1. C-type Y2O3, Ni substitutional on Y (Ni_Y), charge -1, spin 1, on the Y site with 6 O at a mean 2.28 Å, about S6 symmetry, nucleus: Ni with 6 O at 2.24 Å, part of the defect and with the most spin: DD-PBE0 on HSE06 geometries (remark: not checked against measurements) nickel-61 quadrupolar coupling constant CQ -6.88 MHz